CF2(ads) on Ru(0001) by rev-vdW-DF2 (remark: this method missed its lab check) → formation energy w.r.t. HF(g) + CH4(g) + H2(g) 1.95 eV
Hf/N-terminated HfN(100) with adsorbed Hf(HI)NI2 by RPBE//rev-vdW-DF2 (remark: the same calculation in rev-vdW-DF2 missed its lab check) → ΔE_f [Hf(s), HI(g), NH3(g), H2(g) reference] -4.09 eV
Al(CH3CH(CH2)CH3)(iPr-amd) adsorbed on Al/Ni-terminated NiAl(110), iPr-amd: N,N'-diisopropylacetamidinate by r2SCAN+rVV10//rev-vdW-DF2 (remark: the same calculation in rev-vdW-DF2 missed its lab check) → ΔE_f [Al(s), CH4(g), NH3(g), H2(g) reference] 7.48 eV
Ta((CH3)3CN)(HN(CH3)2)(N(CH3)2)2N adsorbed on N-terminated ε-TaN(10-11) by RPBE//rev-vdW-DF2 (remark: the same calculation in rev-vdW-DF2 missed its lab check) → ΔE_f [Ta(s), CH4(g), NH3(g), H2(g) reference] 8.29 eV
CH2CHCCH2(ads) on Ir(211) by RPBE//rev-vdW-DF2 (remark: the same calculation in rev-vdW-DF2 missed its lab check) → formation energy relative to CH4(g) and H2(g) 3.82 eV
CN on Si-terminated tetragonal WSi2(112) by rev-vdW-DF2 (remark: this method missed its lab check) → formation energy w.r.t. CH4(g) + NH3(g) + H2(g) 2.28 eV
incorporated water (one molecule, as H2O or two hydroxyls) in low-density InGaZnO4 glass (ρ = 4.75 g·cm⁻³), at a site beside a void where it rests at charge 0 as two hydroxyls, with O bonded to Zn at 2.01 Å, In at 2.29 Å, In at 2.30 Å, and O bonded to Ga at 1.91 Å, In at 2.35 Å, Fermi level at the conduction band minimum, against water vapour by HISS (remark: a learned potential made the glass; not checked against measurements, and a related check on crystals missed; without dispersion; one site in one model) → defect formation energy, q = 0 -1.23 eV
cyclo-[C(CHCH2)CCCHCH] on Si-terminated NiSi2(111) by rev-vdW-DF2 (remark: this method missed its lab check) → formation energy relative to CH4(g) and H2(g) 8.15 eV
CHCHCHCH adsorbate on the aluminum-terminated (001) face of θ-CuAl2 by RPBE//rev-vdW-DF2 (remark: the same calculation in rev-vdW-DF2 missed its lab check) → formation energy relative to CH4(g) and H2(g) 5.34 eV
substitutional fluorine impurity (F_O) in amorphous In2O3, E_F = E_C, relative to ½F2 and ½O2, O site with In neighbors at 2.06, 2.13, 2.21 and 2.44 Å in the pristine host by HSE06 (remark: a learned potential made the glass; not checked against measurements; one site in one model) → defect formation energy, q = +1 -1.27 eV
nitrogen substituting for oxygen in amorphous indium gallium oxide with In:Ga = 1:1, O site with bonds to Ga (1.84, 1.84 Å) and In (2.18 Å) before defect formation, ε_F at the CBM, μ = ½E(N2) and ½E(O2) by HSE06 (relaxed in HSE06) (remark: a learned potential made the glass; not checked against measurements, and a related check on crystals missed; one site in one model) → defect formation energy, q = 0 4.54 eV, defect formation energy, q = -1 4.11 eV
W(CH3)(ads) on W(110) by r2SCAN+rVV10//rev-vdW-DF2 (remark: the same calculation in rev-vdW-DF2 missed its lab check) → formation energy relative to W(s), CH4(g) and H2(g) 1.37 eV